DFT results

* bare hexagonal La2O3(0001), Cl atom (bonded to Hf) of intact adsorbed HfCl4, coverage 0.83 per nm²: PBEsol ΔSCF on r2SCAN+rVV10 geometries (remark: its lab check passed, but had no case like this; a little less sure, as it converged slowly) EB(Cl 2p3/2) (adsorbate-free surface E_vac = 0, calibrated to one experimental line) 203.28 eV